First-principles data

Formula  Case  Theory  Remark  EIS − E(DB⁰) − E(NH₃, gas) [eV]  Energy of the final state with respect to the neutral dangling bond plus free NH₃ [eV]
an As dangling bond (backed by two Ga) near the interface of Al2O3 on As-terminated GaAs(001)  0.7 Å into the GaAs from interface 1, the upper As-terminated (001) face of GaAs against Al2O3, total charge 0, reaction: among the atoms of As• + NH3, a step that breaks As-As, Al-N and N-H and forms As-N, As-H and Al-N  r2SCAN  one path at one site in one model; not checked against measurements  -0.57  0.18